Computed values

Compound & Space group & Case & Theory & Remark & CBM effective mass [m_0] & experiment \\
\hline
corundum-type In2O3 & R-3c & +2.25% shear strain between [1-100] and [11-20] & r2SCAN & - & 0.19 & unstrained In2O3 (cubic, Ia-3): electron mass = 0.3 m_e \\
C₇H₆P₂ & P2₁, No. 4 & - & r²SCAN+rVV10 & - & 2.59 & - \\
AcCd₂BiO₆ & R3, No. 146 & -3.6% biaxial strain in the (0001) plane, other dimensions held & mBJ & - & 0.45 & - \\
GeSb₄S₇ & P3̄m1, No. 164 & +1.5% biaxial strain in the (0001) plane & rev-vdW-DF2 & doubtful: the gap is so narrow that the bands may be inverted & 0.20 & - \\
SiF4 & C2/c & - & HSE06+D3 & - & 0.64 & - \\
wurtzite LiBr & - & - & optB88-vdW & - & 0.40 & - \\
Cd₂TiO₄ & P4₃22, No. 95 & - & PBEsol & - & 0.41 & - \\
K2TlBr3 & Immm & - & mBEEF & - & 0.57 & - \\
RbF₅ & I4₁/amd, No. 141 & on the lattice of KF5 & r2SCAN & - & 0.42 & - \\
Cd₃PbS₃Se & Amm2, No. 38 & - & PBEsol & - & 0.20 & - \\
ordered Ba₂SiN₂BrI₀.₅Cl₀.₅ & P1, No. 1 & - & PBEsol & - & 0.43 & - \\
C₄Cl₃CoO₄Pb & R3, No. 146 & - & LDA+U & - & 3.13 & - \\
AgAlZrSe₄ & I4̄, No. 82 & - & r2SCAN & - & 0.83 & - \\
Na₂SnBrI₃ & I4mm, No. 107 & at 1.5 GPa & vdW-DF-C09 & - & 0.11 & - \\
ordered In₀.₆Al₀.₄P₀.₆As₀.₄ & Cm, No. 8 & - & WC & - & 0.07 & - \\
Ba₃IrO₆ & C2/m, No. 12 & - & mBEEF & - & 0.88 & - \\